AM05 gives a (001) film of PtPd8Sn2 (ca. 12 Å thick, in the ordered crystal's own setting) a workfunction of 4.67 eV.
PET-OMat-S (machine-learned potential) gives Br_i (q = 0) in tetragonal SrClBr in P4/nmm (24-atom simulation cell, with respect to the elemental phases) a formation energy E_f of 1.31 eV.
r2SCAN predicts that a neutral Sn vacancy in Ca3Sn in P63/m (24-atom cell) has an average outward displacement of the defect's nearest neighbors of -0.083 Å and a greatest distance moved by any host atom of 1.078 Å.
BEEF-vdW gives VCoPt14 in P4/mmm a N(E) within ~0.4 eV of EF of 1.259 states/eV per atom, a spin polarisation in the vicinity of the Fermi level of -10.07 % and a maximum spin magnetic moment on a single atom of 2.052 μB.
r2SCAN gives hexagonal Nb3VS6 in P6322 a N(E) within ~0.4 eV of EF of 0.121 states/eV per atom, a spin polarisation in the vicinity of the Fermi level of 74.75 % and a maximum spin magnetic moment on a single atom of 1.916 μB.
BLYP gives Hf2VMo3Si3 in Amm2 (remark: doubtful: it includes the strain energy of another functional's geometry) a formation energy per atom of -0.33 eV atom⁻¹.
PBEsol predicts that tetragonal Ti4MoN4 in I4/m has a N(E) within ~0.2 eV of EF of 0.318 states/eV per atom.
r2SCAN gives the (110) surface of Ti2NbZn3 in P4/mmm (6.0 Å film) a mean nearest-neighbor separation of 2.716 Å, a z_max − z_min of the slab's atomic positions of 4.021 Å and a minimum interatomic distance of 2.696 Å.
r2SCAN gives rhombohedral Au2Sn3 in R-3c a N(E) within ~0.2 eV of EF of 0.410 states/eV per atom.
SevenNet-0 (machine-learned potential) gives V_Ge (q = 0) (next to 2 Ge and 2 Sn) in orthorhombic Sn4SiGe3 in Pmm2 (32-atom simulation cell, with respect to the elemental phases) a formation energy E_f of 0.32 eV.
PBEsol gives orthorhombic Cr3FeB2 in Fmm2 a net spin moment of 0.08 μB/atom.
LDA gives monoclinic SrCa3Pd2Ni2As8 in Cm (remark: doubtful: it includes the strain energy of another functional's geometry) a formation energy per atom of -0.74 eV atom⁻¹.
PBEsol predicts that Ag substituting for Zn in Rh2ZnSn4 in R-3m (1 in 4) has a N(E) within ~0.4 eV of EF of 0.421 states/eV per atom.
MN15 predicts that V_Sr (q = 0) (site 1 of 2) in orthorhombic Sr3GeSe4 in Pmn21 (calculated in a cell of 32 atoms) has a calculated width of the largest electronic gap close to EF of 2.856 eV and a calculated gap between the highest occupied and lowest unoccupied levels of 2.856 eV.
HSE06 gives the (11-20) surface plane of rhombohedral FrLuSe2 in R-3m (slab thickness = 4.1 Å) a surface energy γ of 0.25 J m⁻².
PBEsol predicts that a sheet of PbMn2Br6 has a maximum spin magnetic moment on a single atom of 4.486 μB.
r2SCAN gives Ca substituting for Sc in Y4ScAs5 in I4/m (1 in 4) a cell parameter a of 9.141 Å, a length of lattice vector c of 5.791 Å, an average distance from the impurity site to the 6 nearest atoms of 2.959 Å and a change in average atomic volume of 1.197 %.
r2SCAN gives V_Ti (q = 0) in monoclinic K2TiS3 in C2/c (calculated in a cell of 24 atoms) a calculated width of the largest electronic gap close to EF of 1.826 eV and a calculated gap between the highest occupied and lowest unoccupied levels of 1.826 eV.
PBEsol predicts that the (010) surface plane of triclinic Ba2Se3 in P-1 (slab thickness = 4.9 Å) has an IP of 4.14 eV.
HSE06 predicts that Te_S (next to 3 Cd and 1 Mg) in tetragonal MgCd4S5 in I-4 (5% Te substitution) has a calculated width of the largest electronic gap close to EF of 2.385 eV and a calculated gap between the highest occupied and lowest unoccupied levels of 2.385 eV.
HSE06 predicts that the (010) surface of MgBeSe2 in Cm (7.7 Å film) has a mean nearest-neighbor separation of 2.271 Å, a z_max − z_min of the slab's atomic positions of 6.464 Å and a minimum interatomic distance of 2.144 Å.
r²SCAN+SOC gives the (101) surface plane of tetragonal Ta5Cu4Ge4 in I4/m (slab thickness = 6.9 Å) (remark: doubtful: it includes the strain energy of another functional's geometry) a surface energy γ of 2.29 J m⁻².
PBEsol gives orthorhombic SnSiO4 in C2221 a cell parameter a of 7.208 Å, a b lattice parameter of 7.237 Å, a length of lattice vector c of 7.474 Å, a density of 3.591 g/cm³, a mean nearest-neighbor separation of 1.688 Å and a mean separation ⟨d⟩ between silicon and its 4 closest neighbors of 1.637 Å.
PET-OMat-S (machine-learned potential) predicts that Nb2Ru in P-3m1 has a V/N of 16.7 Å^3/atom.
PBEsol gives Al_In (site 1 of 2) in hexagonal Ag2In in P-62m (site fraction 1/9) a substitution energy of -0.20 eV.
PBEsol predicts that tetragonal FeNi2 in I41/amd has a V/N of 10.7 Å^3/atom.
SOGGA gives tetragonal BaZrIr in P4/nmm a N(E) within ~0.4 eV of EF of 0.948 states/eV per atom.
r2SCAN gives Fe_In in wolframite-type InNbO4 (site fraction 1/4) a calculated width of the largest electronic gap close to EF of 2.097 eV and a calculated gap between the highest occupied and lowest unoccupied levels of 2.097 eV.
HSE06 predicts that the (110) surface plane of simple cubic Po (slab thickness = 11.7 Å) (remark: doubtful: it includes the strain energy of another functional's geometry) has a surface energy γ of 0.31 J m⁻².
WC gives rhombohedral NiSnO3 in R-3 a V/N of 11.2 Å^3/atom.
optPBE-vdW predicts that orthorhombic YbPd2Si in Pnma (remark: 4f levels left out) has a calculated band-gap energy of 0.00 eV.
HSE06 gives the (100) surface plane of orthorhombic NaCuF3 in Pnma (slab thickness = 8.3 Å) a net spin moment of 0.20 μB/atom.